DFT results

formula & case & theory & remark & result \\
\hline
the reaction Al(CH3)3* → Al(CH3)2* + CH3* on Al/Co-terminated CoAl(110) precovered with 6.6 Cl per nm² & 0.91 nm² cell & rev-vdW-DF2 & the saddle has no imaginary mode on a rigid slab; the layer rearranges into a higher form than its reference, and a lower one may exist; DFT didn't follow the whole path & dTS(Al-C), breaking bond 2.33 Å; net charge on the adsorbate at the saddle point (Bader partitioning) 0.18 e; change in forward activation energy on including zero-point energy 0.04 eV \\
reaction Al(CH3)* + H* → Al* + CH4* on Al/Cu-terminated θ-CuAl2(101) & - & rev-vdW-DF2 & - & dTS(Al-C), breaking bond 2.16 Å; TS C···H distance (bond formation) 1.52 Å; ν_imag of the transition state (magnitude, slab frozen) 1377 cm^-1; net charge on the adsorbate at the saddle point (Bader partitioning) 0.12 e; change in forward activation energy on including zero-point energy -0.04 eV \\
reaction Al(hfac)(CH3)2* → Al(hfac)(CH3)* + CH3* on Al/Cu-terminated η2-CuAl(001) (axes b < c < a) & hfac: hexafluoroacetylacetonate & rev-vdW-DF2 & - & dTS(Al-C), breaking bond 2.48 Å; ν_imag of the transition state (magnitude, slab frozen) 100 cm^-1; net charge on the adsorbate at the saddle point (Bader partitioning) -1.90 e; change in forward activation energy on including zero-point energy -0.02 eV \\
reaction Al(dmap)(CH3)2* → Al(dmap)(CH3)* + CH3* on Al-terminated Ni2Al3(10-11) & dmap: 1-dimethylamino-2-propoxide & rev-vdW-DF2 & the saddle has no imaginary mode on a rigid slab & dTS(Al-C), breaking bond 2.13 Å; net charge on the adsorbate at the saddle point (Bader partitioning) -0.46 e; change in forward activation energy on including zero-point energy 0.00 eV \\